Calculated properties

compound	space group	system	method	remark	highest zone-center phonon [cm-1]
Cd2K2F4BrCl	No. 107	-	r2SCAN+D4	without LO-TO splitting	443
WV2TiN4	No. 156	-	PBEsol	without LO-TO splitting	664
Ga2Ge2O7	No. 12	-	SevenNet-l3i5 (machine-learned potential)	without LO-TO splitting	994
GaRhRuHf	No. 216	+4.5% (001) biaxial strain	PET-OMat-S (machine-learned potential)	without LO-TO splitting	205